Calculated properties

At the r2SCAN meta-GGA level, the coherent twin boundary with (111) as the twin plane in Cd1 Te1 (space group F4̄3m) (rotational twin, ε_xx = ε_yy = +2% (x, y in the twin plane)) (remark: not checked against measurements) shows a fault energy of 5.7 mJ/m². At the PBEsol on r2SCAN geometries level, the four-layer ABAB-stacked (hexagonal) inclusion on (111) in Al1 As1 (space group F4̄3m) (both boundaries taken together) (remark: not checked against measurements) shows a fault energy of 40.4 mJ/m². According to r2SCAN meta-GGA, the antiphase boundary on (110) in RuAl (space group Pm-3m) (with a shift of 1/2[1-11], after sliding sideways from the ideal structure, under 3% compressive strain along the plane's normal, counting the work against that constant stress) (remark: this method missed its lab check) has a fault energy of 821 mJ/m². At the HSE06 on r2SCAN geometries level, the coherent twin boundary with (111) as the twin plane in As1 Ga1 (space group F4̄3m) (ortho-twin, ε_⊥ = −3%, work term at constant σ_⊥ included) (remark: not checked against measurements) shows a fault energy of 29.2 mJ/m².